DFT results

Task: estimate the GGA-PBEsol result for RbAgCuBr$_4$ [P4/nmm].
Answer: ΔH$_f$ -0.71 eV/atom

Task: estimate the GGA-PBEsol result for LaLuY$_2$O$_6$ [Pm].
Answer: atomic volume 13.8 A^3/atom

Q: What does PET-OMAD-S+D3(BJ) (machine-learned potential) give for ordered Cs$_{0.5}$Rb$_{0.5}$SrCl$_3$ [Amm2] (+1% isotropic strain within the (001) plane)?
A: The atomic volume is 30.4 A^3/atom.

Q: What does HSE06+D3(BJ)-ATM give for ordered AlSe$_{0.5}$S$_{0.5}$ [P$\bar{3}$m1]?
A: The calculated minimum direct energy gap is 3.122 eV.

Q: What does GGA-PBEsol give for Heusler AuAgZn$_2$ (+1.6% isotropic strain within the (001) plane)?
A: The lowest Γ-point phonon frequency excluding acoustic modes (imaginary reported as negative) is 94.06 cm^-1.

Q: What does r2SCAN+rVV10 give for Au$_4$NBr [P$\bar{4}$3m]?
A: The ΔH$_f$ is 0.52 eV/atom.

Q: What does r2SCAN meta-GGA give for ordered W$_{0.5}$Mo$_{0.5}$O$_3$ [Fm$\bar{3}$m] (+1.2% isotropic strain within the (001) plane)?
A: The energy difference ΔE with respect to the unstrained lattice is 6.664 meV per atom and the mean in-plane stress σ$_∥$ (positive = tensile) is 7.028 GPa.

Q: What does GW (G0W0@PBE) give for ordered AlP$_{0.5}$As$_{0.5}$ [P3m1] ([0001] axis strained uniaxially by -0.8%)?
A: The calculated minimum direct energy gap is 2.725 eV.

Q: What does GGA-PBEsol give for ordered GaP$_{0.4}$As$_{0.4}$Sb$_{0.2}$ [Cm] (ε$_{biax}$ = -4.5% in the (001) plane, all other strains zero)?
A: The mean NN distance is 2.332 Å, the smallest first-neighbour distance of arsenic is 2.376 Å and the longest As bond length in the first coordination shell is 2.402 Å.

Q: What does GGA-PBE give for Ba$_2$BiNbO$_6$ [Amm2]?
A: The atomic volume is 17.6 A^3/atom.

Q: What does GFN1-xTB (tight binding) give for In2Ga3AlP6 [P3m1]?
A: The single-crystal elastic constant C44 is 26.13 GPa, the Hill-averaged Poisson ratio is 0.299, the theoretical Vickers hardness (H$_v$, empirical model) is 4.955 GPa, the longitudinal sound velocity v$_l$ (polycrystalline) is 5.444 km/s, the polycrystalline shear wave velocity is 2.914 km/s and the θ$_D$^el is 339.1 K.

Q: What does GGA-PBEsol give for Ag$_4$In [P$\bar{6}$m2] (ε$_{biax}$ = +3.6% in the (0001) plane, all other strains zero)?
A: The average DOS within approximately ±0.2 eV of the Fermi level is 0.266 states/eV per atom, the energy difference ΔE with respect to the unstrained lattice is 26.43 meV per atom and the mean in-plane stress σ$_∥$ (positive = tensile) is 6.000 GPa.

Task: estimate the DFT-LDA result for Au$_2$PdInSn$_4$ [P2/m].
Answer: average DOS within approximately ±0.2 eV of the Fermi level 0.431 states/eV per atom

Task: estimate the GW (G0W0@PBE) result for InGaSe2 [R3m].
Answer: calculated minimum direct energy gap 1.113 eV

Task: estimate the r2SCAN+D3(BJ) result for ordered MoReS$_{0.5}$Se$_{3.5}$ [P3m1] (pressure: 6 GPa).
Answer: unit-cell parameter a 3.209 Å, c-axis length 24.42 Å, density 8.760 g cm⁻³, mean NN distance 2.481 Å, smallest first-neighbour distance of rhenium 2.489 Å and longest Re bond length in the first coordination shell 2.513 Å

Task: estimate the DFT-LDA result for FeNiB$_2$ [Pmn2$_1$] ([100] axis strained uniaxially by -1.5%).
Answer: average DOS within approximately ±0.2 eV of the Fermi level 0.509 states/eV per atom